| formula | symmetry | method | result |
|---|---|---|---|
| Pd2PtNi3Ge2Si | Pm, no. 6 | DFT (PBEsol) | density of electronic states g(E) within roughly 0.4 eV on either side of the Fermi level 0.273 states/eV per atom; formation energy referenced to the Pm phases of Pt3Ni3Ge2Si and Pd3Ni3Ge2Si -9.572 meV atom⁻¹ |
| FeTaO4 | Cmcm, no. 63 | PET-OMat-S (machine-learned potential) | K0 83 GPa |